Computed values

compound, symmetry, case, observed, functional, result
monoclinic CdHgP4, Pc, "carriers: holes, per-atom: 0.1", -, r2SCAN, superconducting temperature with 0.1 holes per atom in r2SCAN 15.5 K; superconducting temperature by anisotropic theory with 0.1 holes per atom in r2SCAN 16.5 K; electron-phonon coupling λ with 0.1 holes per atom in r2SCAN 1.38; logarithmic mean energy of the phonons that couple with 0.1 holes per atom in r2SCAN 11.4 meV
monoclinic Ag2O10PTi2V, P21, -, -, r2SCAN+rVV10, net magnetic moment 0.00 μB/atom
tetragonal La2Si3Zn5, P4mm, spin-orbit: if heavy, -, r2SCAN, "resistivity at 300 K of a square wire 8 nm wide in r2SCAN, with any correction for spin-orbit coupling 62.3 μΩ cm"
Rh3VO6, R3, -, -, r2SCAN+U, density 7.23 g/cm³; energy above competing phases 41 meV/atom
trigonal C3Cl8Hf3TaV3, P3m1, -, -, r2SCAN, density 5.94 g/cm³; energy above competing phases 53 meV/atom; cohesive energy 5.61 eV/atom; states at Fermi level 0.14 per eV per atom
Sc2MgB6, R-3m, -, -, r2SCAN, "resistivity at 300 K of a square wire 8 nm wide in r2SCAN, with any correction for spin-orbit coupling 26.7 μΩ cm; Drude lifetime of the electrons at 300 K in r2SCAN, with any correction for spin-orbit coupling 16.6 fs; phonon-limited resistivity at 77 K by Ziman's formula in r2SCAN, with any correction for spin-orbit coupling 0.64 μΩ cm; plasma energy in r2SCAN, with any correction for spin-orbit coupling 3.78 eV; rise of the phonon-limited resistivity with temperature at 300 K 0.547 % per K; ratio of the highest to the lowest resistivity by direction in r2SCAN, with any correction for spin-orbit coupling 2.17"
orthorhombic N2PSm, Pmmn, -, -, "full matrix elements in PBEsol, on HSE06's bands", hole mobility from full matrix elements 36 cm²/(V s)
orthorhombic AlAsBe2Se2, Cmc21, -, -, HSE06, formation energy -0.77 eV/atom
orthorhombic CoFePt, Imma, -, -, r2SCAN, shear modulus 84 GPa; Young's modulus 222 GPa
rhombohedral C2N3Sc4Zr, R-3m, spin-orbit: if heavy, -, r2SCAN with the coupling to phonons, "Sommerfeld coefficient γ in r2SCAN, with any correction for spin-orbit coupling 5.55 mJ/(mol K²)"
scheelite-type O4PbW (101) surface, I41/a, -, -, r2SCAN+U, surface energy 0.33 J/m2
rhombohedral Bi2ORb6, R-3, -, -, r2SCAN, formation energy -0.64 eV/atom
monoclinic InS4Sc2, C2/m, -, -, r2SCAN, "mean linear thermal expansion at 300 K in the full quasi-harmonic approximation by r2SCAN 7.0 10⁻⁶/K; share of the positive part of the expansion at 300 K that modes with a negative Grüneisen parameter cancel, by r2SCAN 28 %"
tetragonal Al4Cu4P12Se4Si7, P-4, -, -, HSE06, net magnetic moment 0.00 μB/atom
monoclinic Al3AuK2Te6, C2/c, -, -, Boltzmann equation in r2SCAN, "share of the lattice thermal conductivity that is tunnelling between modes in r2SCAN at 300 K 43 %; ratio of the best direction's lattice thermal conductivity to the worst's at 300 K by the Boltzmann equation in r2SCAN 2.00; lattice thermal conductivity in its worst direction at 300 K by the Boltzmann equation in r2SCAN 0.23 W/(m K); mean width of the phonons, as a share of their frequency, in r2SCAN at 300 K 5.2 %; mean lattice thermal conductivity at 300 K by the Boltzmann equation in r2SCAN 0.38 W/(m K)"
hexagonal C40 Si2Ti, -, -, "Si2Ti (face-centred orthorhombic, Fddd): band gap 0 eV (a metal, no gap)", r2SCAN, theoretical band gap 0.00 eV
Sr4Al6WO16, I-4, (112) surface, -, r2SCAN, surface energy 1.16 J/m2
hexagonal O2SY2, P63/mmc, -, -, r2SCAN, bulk modulus 127 GPa
tetragonal Rh2Zn3, I4/mmm, -, -, r2SCAN, density 9.98 g/cm³; energy above competing phases 38 meV/atom; cohesive energy 3.47 eV/atom; states at Fermi level 0.32 per eV per atom
hexagonal Bi3O13PbSi3Y, P63, -, -, HSE06, theoretical band gap 5.03 eV
monoclinic As6Zn (100) surface, Cm, -, -, r2SCAN, surface energy 0.42 J/m2
MgHf2CoNi2Sb3, Cm, -, -, r2SCAN, theoretical band gap 0.54 eV
SrCaSn2O6, Pmc21, -, -, HSE06, theoretical least direct gap 3.97 eV; density 5.99 g/cm³; energy above competing phases 11 meV/atom
rhombohedral Ir2S3Si3, R-3, -, -, r2SCAN+rVV10, bulk modulus 152 GPa